First-principles data

compound & theory & remark & reaction energy for separately adsorbed reactants and products [eV] \\
\hline
the reaction SiClF* → SiF* + Cl* on Si-terminated IrSi(011) (axes b < a < c) & r2SCAN+rVV10//rev-vdW-DF2 & not checked against measurements & 0.06 \\